r²SCAN run on Cs3RbF4 in I4/mmm finished: volume = 26.1 Å^3/atom
r²SCAN run on TiIrCuZn in I-4m2 finished: volume = 13.7 Å^3/atom